formula & space group & system & theory & remark & ¹¹⁵In nuclear quadrupole coupling constant [MHz] & net unpaired spin inside the atomic Voronoi polyhedron [electrons] \\
\hline
bixbyite In2O3 & Ia-3 & Mo on In's site next to a vacancy of In, charge +1, spin 1/2, on the In site with 6 O at a mean 2.18 Å and the In site with 6 O at a mean 2.19 Å, about C1 symmetry, nucleus: In with 6 O at 2.15 to 2.20 Å, 4.51 Å from the atom with the most spin & PBEsol on HSE06 geometries & this charge is never the stable one & 139 & 0.001 \\